Calculated properties

[RPBE//r²SCAN+rVV10] initially bare bixbyite In2O3(111), after replacing 5.1 O per nm² by 2 Br each, removal of one surface atom as InBr3(g), 1.78 nm² cell (remark: not checked against measurements; a rebuilt layer, which a real surface needn't reach; an upper bound): removal energy of the most easily removed site found, with surface species providing any ligands = -0.04 eV